Computed values

formula & symmetry & functional & shear modulus [GPa] & Young's modulus [GPa] \\
\hline
Ge4SiS6 & Cc & r²SCAN+D4 & 7 & 20 \\